DFT results

Crystal	Case	Theory	Remark	Result
bare β-Mo2N(001)	reaction HfCl4 → HfCl3* + Cl*, 1.44 nm² of surface per supercell	r2SCAN+rVV10	not checked against measurements; r2SCAN+rVV10's magnetism here may be an artefact; the product is barely a minimum; the slab has a lower form	ΔE_r for forming the adsorbed products from the non-interacting reactants -3.23 eV
amorphous TiO2 with 4.1 OH per nm², carrying the product of O-H* + Mo(PhEt)2 → O-Mo(PhEt)(PhEt·H)*	reaction Mo(PhEt)(PhEt·H)* + H2 → Mo(PhEt·H)(H2)* + PhEt (with the co-reactant's H-H bond parted), 1.46 nm² cell	rev-vdW-DF2//r2SCAN+rVV10	not checked against measurements; one patch of a glass that a learned potential made; the precursor's own reaction is doubtful	ΔE, separated reactants → separated products 0.95 eV
a-HfO2 with a surface OH coverage of 6.7 per nm²	reaction [C6H6N]* + ZrCl4 → Cl* + [C6H6N]ZrCl3 at a full inhibitor layer of aniline (bound by aniline + OH* → C6H6N* + H2O; 4.2 per nm²), less one molecule per cell,, 1.19 nm² of surface per supercell	HSE06-D3(BJ)//r2SCAN+rVV10	not checked against measurements; one patch of a glass that a learned potential made	ΔE, separated reactants → separated products 0.23 eV
clean W(110) surface	reaction C6H18NSi2* → CH2* + C5H16NSi2* at a full inhibitor layer of hexamethyldisilazane (bound by SiMe3(NHSiMe3) → Si2C6H18N* + ½ H2; 2.0 per nm²), 1.48 nm² of surface per supercell	RPBE//r2SCAN+rVV10	r2SCAN+rVV10 missed its lab check on layers' densities and losses; some of the layer's molecules broke further as it was packed; the products may lie far above their lowest places	reaction energy excluding product desorption 0.26 eV
clean Ru(0001) surface	reaction HfCl4 → HfCl3* + Cl* at a full inhibitor layer of acetone (bound by acetone → C3H5O* + ½ H2; 4.4 per nm²), less one molecule per cell,, 1.57 nm² of surface per supercell	rev-vdW-DF2//r2SCAN+rVV10	not checked against measurements; the inhibitors move aside, over an unknown barrier	ΔE_r for forming the adsorbed products from the non-interacting reactants -1.33 eV
a-SiO2 with a surface OH coverage of 4.1 per nm²	reaction Si(OH)(OtBu)3 → C12H27O4Si* + H* (by O-H scission, and then H2O leaves to the gas; Si(OH)(OtBu)3 = tris(tert-butoxy)(hydroxy)silane) at a full inhibitor layer of (dimethylamino)trimethylsilane (bound by SiMe3(NMe2) + H* → SiC3H9* + C2H7N; 2.8 per nm²), 1.45 nm² of surface per supercell	optB88-vdW//r2SCAN+rVV10	not checked against measurements; one patch of a glass that a learned potential made; the slab has a lower form	ΔE_r for forming the adsorbed products from the non-interacting reactants 1.76 eV; ΔE, separated reactants → separated products 1.89 eV
Si(100)-(2×1), with one H on each dimer atom, carrying the product of Mo(cht)(CO)3 → Mo(cht)(CO)2* + CO	reaction Mo(cht)(CO)2* + H2 → Mo(cht)(CO)(H2)* + CO, 1.18 nm² of surface per supercell	r2SCAN+rVV10	not checked against measurements	ΔE_r for forming the adsorbed products from the non-interacting reactants 1.18 eV; ΔE, separated reactants → separated products 1.34 eV; byproduct desorption energy, E_des 0.16 eV
amorphous MoO3 with 4.1 OH per nm² (a model of molybdenum's native oxide)	reaction Ru(EtCp)2 → C14H17Ru* + H* (by C-H scission; Ru(EtCp)2 = bis(ethylcyclopentadienyl)ruthenium) at a full inhibitor layer of (dimethylamino)trimethylsilane (bound by SiMe3(NMe2) + H* → SiC3H9* + C2H7N; 2.7 per nm²), less one molecule per cell,, 1.46 nm² cell	HSE06-D3(BJ)//r2SCAN+rVV10	not checked against measurements; a surface atom is drawn up, over an unknown barrier; one patch of a glass that a learned potential made	ΔE_r for forming the adsorbed products from the non-interacting reactants -0.48 eV
NH-terminated TiN(111) (a full NH monolayer on the sites of the next N layer)	reaction N-H* + RuCp2 → N-Ru(C5H5)* + CpH (RuCp2 = bis(cyclopentadienyl)ruthenium), 0.93 nm² of surface per supercell	r2SCAN+rVV10	not checked against measurements; the gaseous product is hardly bound there	ΔE_r for forming the adsorbed products from the non-interacting reactants 1.81 eV
clean Mo(110) surface	reaction Mo(cht)(CO)3 → Mo(cht)(CO)2* + CO* (Mo(cht)(CO)3 = tricarbonyl(cycloheptatriene)molybdenum) at a full inhibitor layer of acetic acid (bound by AcOH → C2H3O* + O* + ½ H2; 3.9 per nm²), less one molecule per cell,, 1.54 nm² of surface per supercell	r2SCAN+rVV10	not checked against measurements	ΔE_r for forming the adsorbed products from the non-interacting reactants -2.00 eV
native cobalt oxide, modelled as wurtzite CoO(0001) with 5.7 bridging OH/nm²	reaction MoO2Br2 → MoO2Br* + Br* (with one of the surface's O pulled off it and onto the Mo in the product's settled form), 1.40 nm² of surface per supercell	r2SCAN+rVV10	not checked against measurements; other bonds change too	ΔE, separated reactants → adsorbed products, annealed surface -3.26 eV
amorphous Si3N4 with 4.3 F and 4.3 NH per nm²	reaction Ru(EtCp)2 → Ru(EtCp)* + EtCp* (opening one of the surface's Si-N bonds; Ru(EtCp)2 = bis(ethylcyclopentadienyl)ruthenium), 1.16 nm² cell	r2SCAN+rVV10	not checked against measurements; its edge-sharing tetrahedra may be unusually reactive; one patch of a glass that a learned potential made; the slab has a lower form	ΔE_r for forming the adsorbed products from the non-interacting reactants 1.86 eV
clean Cu(111) surface	reaction Ru(tmm)(CO)3 → Ru(tmm)(CO)2* + CO* (Ru(tmm)(CO)3 = tricarbonyl(trimethylenemethane)ruthenium) at a full inhibitor layer of imidazole (bound by imidazole → C3H3N2* + ½ H2; 6.1 per nm²), 1.48 nm² of surface per supercell	r2SCAN+rVV10	not checked against measurements; a product has no bond to the surface, and might desorb; a surface atom is drawn up, over an unknown barrier	ΔE_r for forming the adsorbed products from the non-interacting reactants 1.56 eV
distorted cubic TaN(100), bare	reaction Hacac → C5H8O2* (in which its C bonds to the surface's N; Hacac = acetylacetone (enol)), 1.54 nm² of surface per supercell	rev-vdW-DF2//r2SCAN+rVV10	not checked against measurements; a structure isn't fully relaxed; its electronic state is in doubt; the ideal slab's distortion is peculiar to this cell	ΔE_r for forming the adsorbed products from the non-interacting reactants -1.90 eV
AlN(0001), with NH2 on three in four of the top Al atoms and NH3 on the rest, carrying the product of N-H* + Mo(NMe2)4 → N-Mo(NMe2)3* + HNMe2	reaction Mo(NMe2)3* + H2 → MoH(NMe2)2* + HNMe2, 1.00 nm² of surface per supercell	HSE06-D3(BJ)//r2SCAN+rVV10	not checked against measurements; the gaseous product is hardly bound there; the polar slab has an unscreened field; the precursor's own reaction is doubtful; the reference surface relaxed to a lower form	ΔE_r for forming the adsorbed products from the non-interacting reactants 0.42 eV
W native oxide, modeled as a-WO3 with 4.1 OH/nm²	reaction C6H11* + H2O → C6H12O + H* at a full inhibitor layer of 3-hexyne (bound by hexyne + H* → C6H11*; 2.7 per nm²), 1.46 nm² of surface per supercell	ωB97M-V//r2SCAN+rVV10	r2SCAN+rVV10 missed its lab check on layers' densities and losses; one patch of a glass that a learned potential made	ΔE_r for forming the adsorbed products from the non-interacting reactants 0.04 eV; ΔE, separated reactants → separated products 0.48 eV; byproduct desorption energy, E_des 0.44 eV